r2SCAN predicts that a Zn atom (with a share of the trapped electrons; neighbours O at 1.92, 1.99 and 2.13 Å; nearest metal Zn at 2.39 Å; 1.83 Å from the defect) at an O vacancy with one H 3.9 Å away (charge -1; as H on metal; the missing O was bonded to 1 In and 3 Zn; the metals nearest to the vacant site are Zn at 1.5 Å, Zn at 1.7 Å, Zn at 1.8 Å, Zn at 2.6 Å and Zn at 2.9 Å) in a-InZnO (In:Zn = 1:3) (remark: not checked against measurements; a learned potential made the glass; metals trap two of the electrons, and in HSE06 such forms are almost never as stable as charge +1; without the cell's charged background, about 0.2 eV higher per unit of positive charge; with the core hole its sign may differ) has a Zn 1s binding energy shift in the initial-state approximation, relative to the Zn mean in the pristine film of 0.77 eV and a ΔE_B(Zn 1s, initial state) with respect to the same site in the defect-free cell of 0.88 eV.
r2SCAN predicts that a Zn atom (bonded to 5 O; to 4 O without the defect; 2.66 Å from the defect) at interstitial H (charge -1; as a hydroxyl; nearest metals Zn at 2.5 Å, Ga at 2.6 Å, Ga at 2.6 Å, Zn at 2.7 Å and Zn at 2.9 Å) in a-GaZnO (Ga:Zn = 1:1) (remark: not checked against measurements; a learned potential made the glass; metals trap two of the electrons; without the cell's charged background, about 0.2 eV higher per unit of positive charge; with the core hole its sign may differ) has a Zn 1s binding energy shift in the initial-state approximation, relative to the Zn mean in the pristine film of -0.32 eV and a ΔE_B(Zn 1s, initial state) with respect to the same site in the defect-free cell of -0.19 eV.
r2SCAN gives a Zn atom (bonded to 4 O; to 5 O without the defect; 2.28 Å from the defect) at an O vacancy (charge +2; the missing O was bonded to 1 In, 1 Ga and 2 Zn; nearest metals Zn at 2.1 Å, Zn at 2.3 Å, Ga at 2.3 Å, In at 2.6 Å and Ga at 2.9 Å) in a-InGaZnO (In:Ga:Zn = 1:1:4) (remark: not checked against measurements; a learned potential made the glass; without the cell's charged background, about 0.2 eV higher per unit of positive charge; with the core hole its sign may differ) a Zn 1s binding energy shift in the initial-state approximation, relative to the Zn mean in the pristine film of 0.51 eV and a ΔE_B(Zn 1s, initial state) with respect to the same site in the defect-free cell of 0.40 eV.
r2SCAN predicts that a Zn atom (bonded to 4 O; 2.41 Å from the defect) at interstitial H (charge -1; as a hydroxyl; nearest metals Zn at 2.4 Å, Zn at 2.6 Å, Zn at 2.7 Å, Zn at 2.9 Å and Zn at 3.0 Å) in amorphous In-Zn oxide (In:Zn = 1:5) (remark: not checked against measurements; a learned potential made the glass; it may ionize in a larger cell; metals trap two of the electrons, and in HSE06 such forms are almost never as stable as charge +1; without the cell's charged background, about 0.2 eV higher per unit of positive charge; with the core hole its sign may differ) has a Zn 1s binding energy shift in the initial-state approximation, relative to the Zn mean in the pristine film of 0.26 eV and a ΔE_B(Zn 1s, initial state) with respect to the same site in the defect-free cell of -0.02 eV.